{"compound": "clean Cu(111)", "system": "surface Cu atom (bonded to 9 Cu, and to P of the adsorbate; 0.1 Å below the adsorbate-free surface's top heavy atom; one of 2 alike) beside reacted PCl3 (split into P (on Cu) and 3 × Cl (on Cu)), adsorbed at a surface density of 1.14 × 10¹⁴ per cm²", "method": "RPBE ΔSCF on r2SCAN+rVV10 geometries", "remark": "its lab check passed, but had no case like this; other products may be lower", "core-level Cu 2p3/2 binding energy (from the Fermi level, calibrated to one measured line) [eV]": 933.01, "core-level Cu 2p3/2 binding-energy shift (relative to the substrate's own line) [eV]": 0.20}